First-principles data

We ran r²SCAN+rVV10 on HfI4 adsorbed on TiN(111) + 1 ML O (next-layer N sites) + 1/3 ML H (on O) (supercell area of 0.93 nm²) (remark: not checked against measurements) and found that its molecular adsorption energy (negative if bound) is -1.43 eV.
We ran DFT (r2SCAN) on SnO2 (P42/mnm) with Si on 4.17% of the Sn sites (1.1×10²¹ cm⁻³) (periodic array of neutral dopants, at the undoped r2SCAN lattice, no spin-orbit coupling) (remark: the same calculation in HSE06 missed its lab check) and found that its theoretical ΔEg on doping (host-like band edges) is -0.197 eV.
We ran r²SCAN molecular dynamics on the recoil ejection of SiH from the surface of Si(100)-(2×1), with one NH2 and one H on each dimer, and every NH2 on the same side of the row (one run with SiH recoiling as a unit at an initial 9.659 eV along the outward normal, bound to the surface by 3 Si–Si bonds, its Si starting 2.28 Å below the uppermost atom, 1.18 nm² supercell at 0 K) and found that its SiH restoring force (t = 80.19 fs) is 0.55 eV/Å, its SiH restoring force (t = 102.65 fs) is 0.57 eV/Å and its SiH restoring force (t = 131.22 fs) is 0.19 eV/Å.
When a substrate-free Hf0.5Zr0.5O2 film with a thickness of 8 cation layers, cut parallel to the (011) plane of the polar Pca21 crystal ([001] polar axis, Hf and Zr on alternating atomic planes, H2O adsorbed on both surfaces at 2 per 37 Å² each) is calculated with r²SCAN+rVV10 (remark: not checked against measurements; it may have no barrier to the lower form; only metastable), the bulk-normalized polar displacement at the slab center (component along the bulk polarization) is 65 %, the mid-film cation–anion polar displacement (in-plane magnitude) is 0.196 Å and the relative cation–anion displacement at the centre of the film (positive for cations shifted towards the positive surface) is 0.069 Å.
We ran rev-vdW-DF2 on the Si-terminated CoSi2(111) slab with Ti substituted at one Si site 6.1 Å below the surface and found that its height of the titanium atom over the uppermost atoms of the pristine surface is -6.08 Å, its off-center displacement of Ti is 0.01 Å, its Ti–Co nearest-neighbour distance is 2.35 Å, its Ti–Si nearest-neighbour distance is 2.70 Å, its Bader net atomic charge Q(Ti) is 1.24 e and its maximum displacement of the host atoms is 0.13 Å.
When the reaction RhCl(CO)2* → RhCl(CO)* + CO* on Rh(111) precovered with 3.0 Cl per nm² (1.01 nm² cell) is calculated with optB88-vdW//rev-vdW-DF2 (remark: this method puts whole depositions too far uphill), the reaction energy with each species adsorbed separately is -0.47 eV.
We ran ωB97M-V//r²SCAN+rVV10 on the ligand transfer O* + NbCl5 → O-NbCl4* + Cl*, which hands Cl to a top Zr atom (originally bonded to 6 O) on bare (-111) surface of monoclinic ZrO2 (cell area 1.33 nm²) (remark: not checked against measurements) and found that its reactant adsorption energy before reaction (negative means binding) is -3.63 eV and its energy of reaction, separated reactants to product is -4.00 eV.
When Ag migration by the vacancy mechanism in C54 TiSi2 [Fddd] (path: the lowest for long-range travel along one line, on Ti's site, paired with a vacancy of Ti) is calculated with DFT (r2SCAN) (remark: not checked against measurements), the migration energy ΔEm is 4.33 eV.
When initially clean RuAl(110) after adsorption of 23.9 F atoms per nm² (cell area 1.00 nm²) is calculated with r²SCAN+rVV10 (remark: a rebuilt layer, which a real surface needn't reach; r2SCAN+rVV10's magnetism here may be an artefact; this method missed its lab check on level shifts), the surface work function is 6.41 eV and the ΔWF vs. unmodified surface is 1.57 eV.
When an MFM capacitor at V = 0 (film: Pca21 Hf0.5Zr0.5O2 (001), both electrodes: W (110)) (4 cation planes thick, ordered alloy, bcc W strained to fit the film, abrupt single-domain model, polarization counted from cubic fluorite, at the interface that the polarization points toward) is calculated with r²SCAN+rVV10 (remark: not checked against measurements), the number of contacts from film Hf to electrode W, normalized by interface area is 15.1 per nm², the smallest interatomic separation between film-side Hf and electrode-side W is 2.83 Å and the average Hf(film)–W(electrode) bond length is 3.29 Å.
When an O atom (bonded to 1 In and 2 Ga; 3.21 Å from the defect) at interstitial H (charge -1; as a hydroxyl; nearest metals Zn at 2.4 Å, Zn at 2.5 Å, Ga at 2.5 Å, Zn at 2.8 Å and In at 3.1 Å) in amorphous phase of In-Ga-Zn-O with 1:3:2 cation stoichiometry is calculated with DFT (r2SCAN) (remark: such values missed their lab check; a learned potential made the glass; metals trap two of the electrons, and in HSE06 such forms are almost never as stable as charge +1; includes a lasting rearrangement of the glass), the ¹⁷O NMR quadrupolar coupling parameter C_Q is 3.42 MHz and the quadrupolar asymmetry parameter ηQ is 0.39.
We ran r²SCAN+rVV10 on the reaction O-H* + (O)2Hf(NEtMe)2* → (O)3Hf(NEtMe)* + HNEtMe (later ligand exchange; following O-H* + Hf(NEtMe)4 → O-Hf(NEtMe)3* + HNEtMe and then O-H* + O-Hf(NEtMe)3* → (O)2Hf(NEtMe)2* + HNEtMe; the grafted Hf is bonded to three O of the surface) on hydroxylated monoclinic HfO2(001) surface with a bridging OH density of 7.6 nm⁻² (surface supercell of 1.06 nm²) and found that its q_Bader of the reacting O atom at the TS is -1.32 e, its q_Bader of the reacting H atom at the TS is 0.58 e and its q_Bader of the reacting N atom at the TS is -1.26 e.
When a Ga atom (bonded to 5 O; 3.57 Å from the defect) at interstitial H (charge +1; as a hydroxyl; nearest metals In at 2.5 Å, Zn at 2.6 Å, In at 2.6 Å, Zn at 2.7 Å and Ga at 2.9 Å) in low-density amorphous structure of InGaZnO4 at 5.53 grams per cubic centimetre is calculated with DFT (r2SCAN) (remark: not checked against measurements; a learned potential made the glass; includes a lasting rearrangement of the glass; without the cell's charged background, about 0.2 eV higher per unit of positive charge; with the core hole its sign may differ), the initial-state gallium 1s core-electron binding energy minus its mean value in the film without defects is 0.41 eV and the defect-induced initial-state shift in the Ga 1s binding energy of the same atom is 0.17 eV.
We ran PW6B95-D3(BJ)//ωB97X-D3(BJ) on the reactant complex of the gas-phase oxidative addition Ru(tmm)(CO)2 + HI → RuH(tmm)I(CO)2 (singlet; tmm: trimethylenemethane) (remark: not checked against measurements) and found that its enthalpy at 298 K with respect to the infinitely separated reactants is -73.9 kJ mol⁻¹.
When interstitial C near the interface of SiO2 on the polar faces of 4H-SiC (0.6 Å into the amorphous SiO2 from interface 2, the C face, (000-1), of 4H-SiC against SiO2, bonded to 1 C + 2 O at charge +2, bonded to 1 C + 1 H + 1 O + 1 Si at charge -2, Fermi level at the VBM of 4H-SiC, against graphite) is calculated with HISS (remark: one site in one model; includes a wider rearrangement of the stack; not checked against measurements), the E^f (q = +1) is 1.89 eV, the E^f (q = 0) is 1.96 eV and the E^f (q = -1) is 5.97 eV.
When gaseous Ru(C2H4)(CO) (name: carbonyl(ethylene)ruthenium) is calculated with ωB97M-V//ωB97X-D3(BJ) (remark: a ground state's spin is unsure), the proportion of Ru 4d character in the vertically ionised molecular orbital is 90 %, the proportion of Ru 5s character in the vertically ionised molecular orbital is 4 % and the rms radius of the hole orbital for vertical ionization is 1.2 Å.
When the reaction SiBr2(CH3)2* → SiBr(CH3)2* + Br* on W(110) is calculated with RPBE//rev-vdW-DF2 (remark: the barrier may be too low, as DFT didn't follow the whole path; the reactant is unbound in this method, so this means little; the top lies below the separated reactants or products), the activation energy from the adsorbed reactant is 0.44 eV.
We ran DFT (PBEsol) on substitutional Al at the N site in an amorphous HfO2 stack between TiN(111) electrodes with 5.2 extra O/nm² (electrode plane in contact with the oxide, interface 1, first shell of 6 Ti, defect coverage 8.6×10¹³ cm⁻²) (remark: one site in one model; the defect moves or rebonds away from this site; includes a wider rearrangement of the stack; the oxide holds a little charge at the Fermi level; only its sign was checked against measurements) and found that its ΔΦB,n (> 0 when the effective work function increases) is 0.30 eV.
When the gas-phase reaction Mo(OtBu)4 → Mo(OH)(OtBu)3 + Me2C=CH2 is calculated with ωB97M-V (remark: not checked against measurements; the functionals disagree widely; a ground state's spin is unsure; the program warned about an electronic state; the products need a change of spin), the ΔH‡ (298 K), one step is 230.8 kJ mol⁻¹, the ΔG‡ (298 K, 1 bar), one step is 229 kJ mol⁻¹, the ΔG‡ (500 K, 1 bar), one step is 227 kJ mol⁻¹, the ΔG‡ (700 K, 1 bar), one step is 226 kJ mol⁻¹ and the one-step activation entropy at 298 K and 1 bar is 7 J/(mol K).
We ran CCSD(T)//PBE0-D3(BJ) on the gas-phase reaction SiCl3(OSiMe3) → SiCl3 + OSiMe3 (remark: not checked against measurements) and found that its reaction enthalpy for bond cleavage at 298 K is 579.5 kJ mol⁻¹.
When the reaction MoOCl4(g) + 4/3 Al(CH3)3(g) → Mo(s) + 4/3 AlCl3(g) + CO(g) + 3/2 H2(g) + 3 CH3(g) is calculated with r²SCAN+rVV10//rev-vdW-DF2 (remark: this method missed its lab check, putting depositions too far uphill), the reaction energy (electronic) is 3.72 eV, the reaction free energy at 200 °C with each gas at 1 bar is 0.38 eV, the reaction free energy at 300 °C with each gas at 1 bar is -0.20 eV and the reaction free energy at 400 °C with each gas at 1 bar is -0.78 eV.
When PtAg3 [Pm-3m] is calculated with DFT (PBEsol), the cell parameter a is 4.009 Å.
When electron-impact dissociative attachment of RuOF gas forming RuO and F⁻ is calculated with PBE0-D3(BJ)//ωB97X-D3(BJ) (remark: not checked against measurements; a ground state's spin is unsure), the reaction threshold energy from thermochemistry at 0 K is 1.19 eV.
We ran r²SCAN+rVV10 on the reaction Si-CH3 + H2 → Si-H + CH4 of one molecule with one Si-CH3 bond in hydrogenated amorphous SiC with 42 atomic percent hydrogen (simulated as Si40C44H60) (at one 1.88 Å bond picked as typical, with the attacked Si bonded to 4 C, and the leaving C to 3 H and 1 Si at angles of 106°, 108° and 120° to the bond, at the transition state) (remark: the glass is a bond-switching model; other bonds change too) and found that its imaginary vibrational frequency with the remaining glass atoms frozen is 1363 cm-1, its r(Si_attacked–C_leaving) is 2.29 Å, its d(Si–H) between the attacked atom and the attacking atom from the molecule is 1.74 Å, its distance of the transferred hydrogen from the incoming molecule's attacking hydrogen is 1.09 Å and its C(leaving)–H(transferred) distance is 1.35 Å.
We ran rev-vdW-DF2 on H2/θ-CuAl2(001) (Al-terminated) (remark: this method missed its lab check on binding energies) and found that its G_ads (harmonic), 10 Pa, 200 °C is 0.62 eV, its G_ads (harmonic), 10 Pa, 300 °C is 0.74 eV and its G_ads (harmonic), 10 Pa, 400 °C is 0.87 eV.
We ran DFT (r2SCAN) on Pb at the fcc Au Σ7 (321)[-111] symmetric tilt GB (solute at the Au site with the most free volume, 1 atom per 0.95 nm²) (remark: this method missed its lab check) and found that its segregation energy from substitutional solution in bulk gold (negative when the solute is bound) is -0.60 eV.
We ran DD-RSH-CAM on N at the F position (N_F) in alpha-aluminium trifluoride (remark: the carriers may be the host's own; a charge may not be stable; the host's gap may be too wide) and found that its (3+/4+) transition level above the valence band is 2.23 eV and its (3+/4+) transition level below the conduction band is 13.29 eV.
When As on a lattice site (As_Ge) in germanium (at the measured lattice, charge +1, atom: Ge with 3 Ge at 2.45 to 2.46 Å and 1 As at 2.49 Å, 2.5 Å from the defect) is calculated with r²SCAN ΔSCF (remark: such values missed their lab check; one k-point can split like atoms by about 0.3 eV), the ΔBE(Ge 2p) vs. defect-free bulk is 0.55 eV, the initial-state contribution to the Ge 2p core-level shift relative to the perfect crystal is 0.53 eV and the final-state term of the Ge 2p CLS (referenced to the defect-free bulk) is 0.02 eV.
We ran r²SCAN+rVV10 on cubic zinc-blende ZnO with 8.33% of the cations substituted by Be (zero stress, one Zn44Be4O48 special quasirandom structure (SQS)) and found that its V per cation is 22.37 Å³.
We ran r²SCAN+rVV10 on Ga-substituted m-phase Hf0.5Zr0.5O2 (P21/c) with a Ga cation fraction of 6.25% and a compensating O-vacancy fraction of 1.56% (epitaxially strained to the (001) plane of the polar phase at +1% biaxial strain, in its own lowest-energy orientation, single Hf15Zr15Ga2O63 SQS) and found that its V per cation is 34.24 Å³ and its mean in-plane stress (tensile positive) is -3.6 GPa.
We ran unimolecular rate theory on ωB97M(2)//PBE0-D3(BJ) on gaseous BH2N(C(CH3)(NCH(CH3)2))(CH(CH3)2) (partial pressure 10 Pa in 100 Pa of N2) (remark: the same calculation in ωB97M-V missed its lab check on main-group rates; faster routes may be missing) and found that its log10 of an upper bound on the summed rates of all one-step unimolecular decomposition channels in s⁻¹ at 100 °C is -14.5, its log10 of an upper bound on the summed rates of all one-step unimolecular decomposition channels in s⁻¹ at 200 °C is -7.5, its log10 of an upper bound on the summed rates of all one-step unimolecular decomposition channels in s⁻¹ at 300 °C is -3.0, its log10 of an upper bound on the summed rates of all one-step unimolecular decomposition channels in s⁻¹ at 400 °C is 0.2 and its lower-limit temperature for total one-step unimolecular decomposition at 0.01 s⁻¹ is 325 °C.
We ran r²SCAN+rVV10 on Pca2₁ ZrO2 with Ga on 3.12% and Ta on 3.12% of the cation sites (zero stress, one Zr30GaTaO64 special quasirandom structure (SQS)) and found that its V per cation is 33.74 Å³ and its mean anion polar displacement (fluorite reference) is 0.274 Å.